When AlMe3 adsorbed on bare Ge(100), with buckled dimers (p(2×2)) (undissociated, 0.78 molecules/nm²) is calculated with r²SCAN+rVV10 (remark: at best metastable, as a reacted form is lower in r2SCAN+rVV10), the min. d(Al–Ge), adsorbate Al to surface Ge is 2.69 Å, the min. d(C–Ge), adsorbate C to surface Ge is 2.12 Å and the largest Δd(Al-C) on adsorption is 0.335 Å.